Computed values

r2SCAN+rVV10 gives (benzene)(1,3-cyclohexadiene)ruthenium adsorbed on amorphous SiO2 with 4.1 Si-CH3 per nm² (undissociated, 0.69 molecules/nm²) (remark: one small patch, and a learned potential made the glass) a net Bader charge on the adsorbate of 0.01 e and a vacuum level shift on adsorption of 0.02 eV. rev-vdW-DF2 predicts that SiH2OH adsorbed on Ru/Si-terminated CsCl-type RuSi(110) has a net Bader charge on the adsorbate of 0.18 e, a work function change on adsorption (one adsorbate per 0.97 nm²) of 0.16 eV and a highest harmonic wavenumber of the adsorbate of 3667 cm-1. r2SCAN+rVV10 gives NH2 on Si(111) terminated by one H atom per surface Si atom (undissociated, 0.87 molecules/nm²) (remark: at best metastable, as a reacted form is lower in r2SCAN+rVV10; a bond of the surface opens; some Bader basins are ill defined) a net Bader charge on the adsorbate of -0.79 e. r2SCAN+rVV10 predicts that ethanethiol on the bare NiAl(110) surface (undissociated, 1.08 molecules/nm²) has a net Bader charge on the adsorbate of 0.05 e and a work function change on adsorption of -1.08 eV. rev-vdW-DF2 gives CN adsorbed on Ru(10-11) a net Bader charge on the adsorbate of -0.88 e, a work function change on adsorption (one adsorbate per 0.93 nm²) of 0.19 eV and a highest harmonic wavenumber of the adsorbate of 1362 cm-1. r2SCAN+rVV10 predicts that CF2 adsorbed on the bare (110) facet of Mo (undissociated, 0.89 molecules/nm²) (remark: at best metastable, as a reacted form is lower in r2SCAN+rVV10) has a net Bader charge on the adsorbate of -0.90 e and a work function change on adsorption of 0.03 eV. rev-vdW-DF2 gives IrF on F-precovered Ir(211) (5.5 F/nm²) (periodic surface cell of 1.09 square nanometres) a net Bader charge on the adsorbate of -0.01 e, a work function change on adsorption of 0.19 eV and a highest harmonic wavenumber of the adsorbate of 631 cm-1. rev-vdW-DF2 gives Ti(HBr)(NH)Br3 adsorbed on N/Ti-terminated TiN(100) a net Bader charge on the adsorbate of -1.02 e, a work function change on adsorption (one adsorbate per 1.07 nm²) of 0.78 eV and a highest harmonic wavenumber of the adsorbate of 3401 cm-1. r2SCAN+rVV10 gives EtOH adsorbed on β-Si3N4(0001) with 6.0 NH2 and 6.0 NH per nm² (undissociated, 0.67 molecules/nm²) a net Bader charge on the adsorbate of -0.04 e and a vacuum level shift on adsorption of 0.17 eV. r2SCAN+rVV10 gives AlCl3 adsorbed on GaN(0001), with NH2 on three in four of the top Ga atoms and NH3 on the rest (coverage 0.95 per nm², intact) (remark: the slab has an unscreened polarization field) a net Bader charge on the adsorbate of -0.01 e and a vacuum level shift on adsorption of 1.56 eV. rev-vdW-DF2 gives SiCl2OH/t-MoSi2(112) (Si-terminated) a net Bader charge on the adsorbate of -0.58 e, a work function change on adsorption (one adsorbate per 1.24 nm²) of -0.14 eV and a highest harmonic wavenumber of the adsorbate of 3575 cm-1. r2SCAN+rVV10 predicts that H2O adsorbed on unpassivated 4H-SiC(11-20) (undissociated, 0.93 molecules/nm²) (remark: the search probably missed a loosely bound state; at best metastable, as a reacted form is lower in r2SCAN+rVV10) has a net Bader charge on the adsorbate of 0.16 e, a vacuum level shift on adsorption of -0.34 eV and a magnitude of the adsorbate's Hirshfeld spin moment of 0.03 μB. r2SCAN+rVV10 predicts that CF2 on the hydroxylated (0001) face of alpha-phase Al2O3 bearing 15.3 bridging OH nm⁻² (undissociated, 0.73 molecules/nm²) has a net Bader charge on the adsorbate of -0.25 e and a vacuum level shift on adsorption of 0.71 eV. rev-vdW-DF2 predicts that Ta(CH3O)3(NH2) adsorbed on the N-terminated (10-11) surface of ε-TaN has a net Bader charge on the adsorbate of -0.49 e, a work function change on adsorption (one adsorbate per 1.12 nm²) of -1.18 eV and a highest harmonic wavenumber of the adsorbate of 3455 cm-1. r2SCAN+rVV10 gives atomic F adsorbed on chlorinated monoclinic HfO2(-111), with 2.3 terminal Cl and 6.9 bridging Cl per nm² (coverage of 0.76 × 10¹⁴ cm⁻²) a net Bader charge on the adsorbate of -0.80 e, a vacuum level shift on adsorption of -0.15 eV and a magnitude of the adsorbate's Hirshfeld spin moment of 0.00 μB. r2SCAN+rVV10 predicts that atomic H adsorbed on a free monolayer of MoS2, with one top S in 16 missing (coverage of 0.72 × 10¹⁴ cm⁻²) has a net Bader charge on the adsorbate of -0.41 e, a vacuum level shift on adsorption of -0.01 eV and a magnitude of the adsorbate's Hirshfeld spin moment of 0.01 μB. r2SCAN+rVV10 gives AlMeCl2 adsorbed on bare Cu(111) (coverage 1.14 per nm², intact) a net Bader charge on the adsorbate of 0.05 e and a work function change on adsorption of 0.05 eV. rev-vdW-DF2 gives adsorbed CH3C(CH2)N on Si-terminated TaSi2(10-12) (remark: the surface itself rearranges) a net Bader charge on the adsorbate of -1.75 e, a work function change on adsorption (one adsorbate per 1.53 nm²) of -0.46 eV and a highest harmonic wavenumber of the adsorbate of 3024 cm-1. rev-vdW-DF2 gives RhCl(CO)2 on Cl-precovered Rh(111) (6.0 Cl/nm²) (periodic surface cell of 1.01 square nanometres) (remark: an adsorbed state may be short-lived) a net Bader charge on the adsorbate of -0.33 e, a work function change on adsorption of 0.85 eV and a highest harmonic wavenumber of the adsorbate of 1843 cm-1. r2SCAN+rVV10 gives MgCp2 adsorbed on bare β-Ga2O3(010) (undissociated, 0.73 molecules/nm²) (remark: partly dissociated, with a bond stretched by over 18%; the surface is metastable, as it has a lower form) a net Bader charge on the adsorbate of 0.64 e and a vacuum level shift on adsorption of -0.73 eV. r2SCAN+rVV10 predicts that C2H2/C54-TiSi2(001), clean surface (undissociated, 0.64 molecules/nm²) (remark: the thin slab distorts; the surface is metastable, as it has a lower form; some Bader basins are ill defined) has a net Bader charge on the adsorbate of -1.86 e. rev-vdW-DF2 gives the cyclo[CH(O)CHCHCHCH] surface species on nickel (111) a net Bader charge on the adsorbate of -0.76 e, a work function change on adsorption (one adsorbate per 0.85 nm²) of -0.94 eV and a highest harmonic wavenumber of the adsorbate of 3073 cm-1. r2SCAN+rVV10 gives Zr(NMe2)4 adsorbed on bare rutile TiO2(110) (coverage 0.87 per nm², intact) (remark: partly dissociated, with a bond stretched by over 18%; the gap nearly closes, so it's sensitive to the cell and method; at best metastable, as a reacted form is lower in r2SCAN+rVV10) a net Bader charge on the adsorbate of 0.43 e and a vacuum level shift on adsorption of -1.03 eV. r2SCAN+rVV10 gives EtOH adsorbed on Si0.5Ge0.5(100)-(2×1), with one Cl on each dimer atom (undissociated, 0.82 molecules/nm²) (remark: one random arrangement of the alloy) a net Bader charge on the adsorbate of -0.01 e and a vacuum level shift on adsorption of -0.45 eV.